{"formula": "MgNi6As2P2", "sg": "Amm2", "xc": "LAK", "density of states within about 0.4 eV of the Fermi level [states/eV per atom]": 0.512}
{"formula": "L12 Pd₃Cu", "xc": "MEAM (force field)", "bulk modulus [GPa]": 185}